First-principles data

Calculations on a Cl substitutional on F in elpasolite Rb₂NaTiF₆ (substituted fraction x = 1/24) with GGA-PBEsol yield a density of states within about 0.4 eV of the Fermi level of 0.380 states/eV per atom, a spin polarisation near the Fermi level of 95.60 %, a net spin moment of the cell of 4 μB and a largest spin moment on one atom of 0.783 μB.
Calculations on Ag3 Ba2 O6 Sr1 (C2/m) with vdW-DF yield a density of states within about 0.4 eV of the Fermi level of 0.304 states/eV per atom and an energy of mixing from SrAgO2 and BaAgO2 in the P4/mmm structure of 5.742 meV/atom.
With LDA, we obtain for a neutral U vacancy defect in Ni4 U1 Zn1 (F4̄3m) (24-atom simulation cell) a density of states within about 0.4 eV of the Fermi level of 1.041 states/eV per atom.
With LAK, we obtain for a neutral Ti vacancy defect in C1 Mg1 Ti2 (P6₃/mmc) (32-atom simulation cell) a density of states within about 0.4 eV of the Fermi level of 0.670 states/eV per atom.
With rev-vdW-DF2, we obtain for Cr7 Mo1 Ta4 (P2/m) (large pair separation) a density of states within about 0.4 eV of the Fermi level of 1.078 states/eV per atom.
With r²SCAN+rVV10, we obtain for a sheet of Ti2SiAsTe2 a density of states within about 0.4 eV of the Fermi level of 0.328 states/eV per atom.
With GGA-PBEsol, we obtain for a Mn substitutional on Fe (site 3 of 4) in Fe13 Si3 (Pm3̄m) (substituted fraction x = 1/26) a density of states within about 0.4 eV of the Fermi level of 0.980 states/eV per atom, a spin polarisation near the Fermi level of 27.09 %, a net spin moment of the cell of 42.57 μB and a largest spin moment on one atom of 2.445 μB.
Calculations on a neutral Al vacancy defect (next to 4 Pt) in Al3 Cu1 Pt2 (P4̄m2) (24-atom simulation cell) with GGA-PBEsol yield a density of states within about 0.4 eV of the Fermi level of 0.395 states/eV per atom.
Calculations on a neutral Mg vacancy defect in Mg1 Pt6 Sn1 (P4/mmm) (32-atom simulation cell) with r²SCAN yield a density of states within about 0.4 eV of the Fermi level of 0.652 states/eV per atom.
Calculations on MgIn4GaO8 (R3m) with r²SCAN yield a density of states within about 0.4 eV of the Fermi level of 0.088 states/eV per atom and an energy of mixing from MgGa5O8 and MgIn5O8 in the F-43m structure of 14.85 meV/atom.
With HSE, we obtain for a Sn substitutional on Sb in Hf1 Sb1 Ti1 (P4/nmm) (substituted fraction x = 1/8) a density of states within about 0.4 eV of the Fermi level of 0.450 states/eV per atom.
With optB86b-vdW, we obtain for a Fe substitutional on Co (site 6 of 6) in Co3 Ir1 Ru3 (P3m1) (with 16.7% iron) a density of states within about 0.4 eV of the Fermi level of 1.166 states/eV per atom and a spin polarisation near the Fermi level of -11.89 %.